Computed values

amorphous In-Ga-Zn oxide (In:Ga:Zn = 5:1:3), O atom (bonded to 2 In and 1 Ga at 1.82 to 2.20 Å), defect-free, quenched sample 2
functional: DFT-r2SCAN
remark: such values missed their lab check; a learned potential made the glass; the sign means little, as η is near 1
oxygen-17 quadrupolar coupling C_Q: -4.55 MHz
η (EFG): 0.92